Computed values

r2SCAN predicts that NbMn [Pm-3m] has a compression modulus of 232 GPa.

r2SCAN gives ZrIn [P4/mmm] a compression modulus of 101 GPa.

r2SCAN predicts that KMgSb [P4/nmm] has a compression modulus of 25 GPa.

r2SCAN gives Ti3Ni7 [C2/m] a compression modulus of 201 GPa.